At the r2SCAN+rVV10 level, Ge5 K1 Ni5 Sr2 (P4/nmm, no. 129) shows a calculated bandgap of 0.00 eV.

At the r2SCAN level, Ga2 Pd1 (Im-3m, no. 229) shows a cell volume per atom of 16.5 Å³/atom.

At the r2SCAN level, Bi1 Mg1 O6 Ta1 (P-421m, no. 113) shows a cell volume per atom of 12.1 Å³/atom.

According to r2SCAN, N2 Nb1 Ta1 (Pmm2, no. 25) has a modulus of elasticity in shear of 245 GPa and a Young's modulus E of 594 GPa.

At the r2SCAN level, the (01-15) facet of Al3 O6 Re1 (R-3, no. 148) shows a specific surface energy of 1.72 J/m^2.

According to r2SCAN, the (11-20) facet of Al2 O9 V4 (P-3c1, no. 165) has a specific surface energy of 1.62 J/m^2.

According to PBE0, Y5AlTiSi5O21 (P1) has a magnetic moment per atom of 0.00 μB per atom.

At the r2SCAN level, Al1 Ge7 (P-43m, no. 215) shows a bulk modulus B0 of 67 GPa.